Computed values

Cd4Te3Se (P-43m)
functional: PET-MAD-S 1.6+D3(BJ) (machine-learned potential)
enthalpy of mixing ΔH_mix from the F-43m end members CdTe and CdSe: 9.319 meV atom⁻¹

Cd2TeSe (P-4m2)
functional: PET-MAD-S 1.6+D3(BJ) (machine-learned potential)
enthalpy of mixing ΔH_mix from the F-43m end members CdTe and CdSe: 13.51 meV atom⁻¹

cubic Cd4TeSe3 (P-43m)
functional: r2SCAN
enthalpy of mixing ΔH_mix from the F-43m end members CdTe and CdSe: 11.37 meV atom⁻¹